DFT results

pseudomorphic Al₀.₂₅Ga₀.₇₅N/GaN(0001), Ga atom (bonded to 3 N at 1.93 to 1.94 Å; 2.0 Å from the defect's centre; 1.6 Å into the Al0.25Ga0.75N from the interface at the Ga face (0001) of GaN) at an N vacancy (charge +1; 1.0 Å into the Al0.25Ga0.75N from the interface at the Ga face (0001) of GaN) in a stack
functional: HSE06
remark: one small model of the interface; the alloy is an ordered stand-in
intrinsic-atomic-orbital (IAO) charge of Ga (ground state): 0.69 e

SiO₂ on (11̄00)-oriented GaN, Ga atom (bonded to 3 N at 1.85 to 1.88 Å; 2.4 Å from the defect's centre; 3.3 Å into the GaN from the interface) at an N vacancy (charge +3; 4.4 Å into the GaN from the interface) in a stack
functional: HSE06
remark: one small model of the interface
intrinsic-atomic-orbital (IAO) charge of Ga (ground state): 0.88 e